* (11-20) wurtzite HgTe surface, 11.5 Å slab: PBE conduction band minimum below the vacuum level 4.3 eV [experiment: HgTe (F-43m): electron affinity = 5.5 eV]
* Ga2AlP2Sb (P3m1): PBEsol softest optical mode frequency at q = 0 (negative if unstable) 49.79 cm⁻¹
* La4Ti5Te3O24 (P1), neutral O vacancy (site 22 of 24), 36-atom cell: PBE largest displacement of a host atom 0.652 Å
* C$_2$NbTa (P-6m2): PBE (remark: doubtful) electronic density of states near the Fermi level (within about 0.4 eV) 0.397 states/eV per atom